{"formula": "VRh5", "case": "(010) slab, ~11 Å thick, outermost Rh replaced by Ru", "xc": "DFT (PBEsol)", "D(E) averaged from about 0.2 eV below to about 0.2 eV above EF [states/eV per atom]": 1.101}
{"formula": "orthorhombic V3C2 (010)", "sg": "Cmcm", "case": "slab thickness = 13.9 Å", "xc": "hybrid DFT (HSE06)", "D(E) averaged from about 0.2 eV below to about 0.2 eV above EF [states/eV per atom]": 0.373}
{"formula": "hexagonal LaV6Sn6 (10-11)", "sg": "P6/mmm", "case": "slab thickness = 8.4 Å", "xc": "hybrid DFT (HSE06)", "D(E) averaged from about 0.2 eV below to about 0.2 eV above EF [states/eV per atom]": 0.491}
{"formula": "Mo3N2", "sg": "R-3c", "case": "(10-11) surface, 6.2 Å film", "xc": "r2SCAN+SOC", "D(E) averaged from about 0.2 eV below to about 0.2 eV above EF [states/eV per atom]": 0.602}
{"formula": "ZrSnSe4", "sg": "P2/m", "case": "sheet, 1 layer", "xc": "r2SCAN+rVV10", "D(E) averaged from about 0.2 eV below to about 0.2 eV above EF [states/eV per atom]": 0.146}
{"formula": "MgIn2As2", "case": "(10-10) slab, thickness: approx. 10 Å, indexing: ordered cell, substitution: Al for outermost In", "xc": "hybrid DFT (HSE06)", "remark": "doubtful", "D(E) averaged from about 0.2 eV below to about 0.2 eV above EF [states/eV per atom]": 0.492}
{"formula": "monoclinic BaPd2SnSb (010)", "sg": "P21/m", "case": "slab thickness = 7.0 Å", "xc": "hybrid DFT (HSE06)", "D(E) averaged from about 0.2 eV below to about 0.2 eV above EF [states/eV per atom]": 0.496}
{"formula": "hexagonal Sr3IrN3 (0001)", "sg": "P63/m", "case": "slab thickness = 7.9 Å", "xc": "r2SCAN+D3(BJ)", "D(E) averaged from about 0.2 eV below to about 0.2 eV above EF [states/eV per atom]": 0.782}
{"formula": "hexagonal ScInAl", "sg": "P-6m2", "xc": "N12-SX", "D(E) averaged from about 0.2 eV below to about 0.2 eV above EF [states/eV per atom]": 0.310, "average electron speed at the Fermi level [10⁵ m/s]": 6.793}
{"formula": "orthorhombic V5Si (100)", "sg": "Cmmm", "case": "slab thickness = 6.1 Å", "xc": "DFT (PBEsol)", "D(E) averaged from about 0.2 eV below to about 0.2 eV above EF [states/eV per atom]": 1.224}
{"formula": "hexagonal Zr2PdAl3 (10-10)", "sg": "P63/mmc", "case": "slab thickness = 13.9 Å", "xc": "HSEsol+SOC", "D(E) averaged from about 0.2 eV below to about 0.2 eV above EF [states/eV per atom]": 0.648}
{"formula": "WZnAl2", "sg": "I-4m2", "xc": "hybrid DFT (HSE06)", "D(E) averaged from about 0.2 eV below to about 0.2 eV above EF [states/eV per atom]": 0.088}
{"formula": "MgAg2TeSe4", "sg": "Imma", "case": "(110) surface, 11.1 Å film", "xc": "v2-sregTM", "D(E) averaged from about 0.2 eV below to about 0.2 eV above EF [states/eV per atom]": 0.420}
{"formula": "orthorhombic Pd3CuZn", "sg": "Cmcm", "xc": "rVV10", "remark": "doubtful", "D(E) averaged from about 0.2 eV below to about 0.2 eV above EF [states/eV per atom]": 0.440}
{"formula": "tetragonal Ta2Rh", "sg": "I4/mcm", "xc": "DFT (PBEsol)", "D(E) averaged from about 0.2 eV below to about 0.2 eV above EF [states/eV per atom]": 0.711}
{"formula": "monoclinic Ni2GaP (010)", "sg": "P21/c", "case": "slab thickness = 8.4 Å", "xc": "DFT-LDA", "D(E) averaged from about 0.2 eV below to about 0.2 eV above EF [states/eV per atom]": 0.583}
{"formula": "trigonal Zr2Pd3NiAl2 (11-20)", "sg": "P3m1", "case": "slab thickness = 6.3 Å", "xc": "r2SCAN+rVV10", "D(E) averaged from about 0.2 eV below to about 0.2 eV above EF [states/eV per atom]": 0.828}
{"formula": "monoclinic BaPt2GeBi (100)", "sg": "P21/m", "case": "slab thickness = 14.3 Å", "xc": "hybrid DFT (HSE06)", "D(E) averaged from about 0.2 eV below to about 0.2 eV above EF [states/eV per atom]": 0.405}
{"formula": "Ta3S4", "sg": "P63/m", "case": "(0001) surface, 6.6 Å film", "xc": "N12", "D(E) averaged from about 0.2 eV below to about 0.2 eV above EF [states/eV per atom]": 0.403}
{"formula": "tetragonal SrRhZn", "sg": "P4/nmm", "xc": "TM", "D(E) averaged from about 0.2 eV below to about 0.2 eV above EF [states/eV per atom]": 0.470}
{"formula": "tetragonal Zr4IrGa (100)", "sg": "I422", "case": "slab thickness = 6.6 Å", "xc": "DFT (r2SCAN)", "D(E) averaged from about 0.2 eV below to about 0.2 eV above EF [states/eV per atom]": 0.865}
{"formula": "hexagonal IrCo2 (11-20)", "sg": "P-6m2", "case": "slab thickness = 7.8 Å", "xc": "hybrid DFT (HSE06)", "remark": "not the ground state", "D(E) averaged from about 0.2 eV below to about 0.2 eV above EF [states/eV per atom]": 0.254}
{"formula": "LaRhIn", "sg": "P-62m", "xc": "DFT (r2SCAN)", "D(E) averaged from about 0.2 eV below to about 0.2 eV above EF [states/eV per atom]": 0.710}
{"formula": "tetragonal BaPdSi3 (100)", "sg": "I4mm", "case": "slab thickness = 4.4 Å", "xc": "HISS", "D(E) averaged from about 0.2 eV below to about 0.2 eV above EF [states/eV per atom]": 0.419}
{"formula": "orthorhombic Fe3Ir", "sg": "Pmmn", "xc": "HISS", "D(E) averaged from about 0.2 eV below to about 0.2 eV above EF [states/eV per atom]": 0.283, "electron spin polarization in an energy window around EF [%]": -33.79, "largest local magnetic moment (spin contribution) [Bohr magnetons]": 3.154}
{"formula": "cubic Co5Se8 (001)", "sg": "F-43m", "case": "slab thickness = 4.8 Å", "xc": "r2SCAN-L", "D(E) averaged from about 0.2 eV below to about 0.2 eV above EF [states/eV per atom]": 0.759}
{"formula": "trigonal RuRhCoAl", "sg": "P3m1", "xc": "HISS", "D(E) averaged from about 0.2 eV below to about 0.2 eV above EF [states/eV per atom]": 0.328, "electron spin polarization in an energy window around EF [%]": -2.53, "largest local magnetic moment (spin contribution) [Bohr magnetons]": 2.486}
{"formula": "trigonal IrCo4Ni3", "sg": "P3m1", "xc": "DFT (PBEsol)", "D(E) averaged from about 0.2 eV below to about 0.2 eV above EF [states/eV per atom]": 1.218, "electron spin polarization in an energy window around EF [%]": -48.43, "Voigt–Reuss–Hill shear modulus [GPa]": 117.0, "Young's modulus E in the Hill approximation [GPa]": 303.1, "second-order elastic constant C11 [GPa]": 429.6, "second-order elastic constant C12 [GPa]": 190.8}
{"formula": "rhombohedral V2ZnN (11-20)", "sg": "R-3m", "case": "slab thickness = 8.6 Å", "xc": "DFT-LDA", "D(E) averaged from about 0.2 eV below to about 0.2 eV above EF [states/eV per atom]": 0.751}
{"formula": "hexagonal Mg3Y3PtPd2 (10-10)", "sg": "P-62m", "case": "slab thickness = 6.3 Å", "xc": "MS-PBEl", "D(E) averaged from about 0.2 eV below to about 0.2 eV above EF [states/eV per atom]": 0.782}
{"formula": "tetragonal NbW5Mo4 (110)", "sg": "P4/mmm", "case": "slab thickness = 8.9 Å", "xc": "DFT (PBEsol)", "remark": "doubtful", "D(E) averaged from about 0.2 eV below to about 0.2 eV above EF [states/eV per atom]": 0.784}
{"formula": "monoclinic Nb2RhS6", "sg": "C2/m", "case": "2D slab, 2-layer slab", "xc": "r2SCAN+SOC", "D(E) averaged from about 0.2 eV below to about 0.2 eV above EF [states/eV per atom]": 0.237}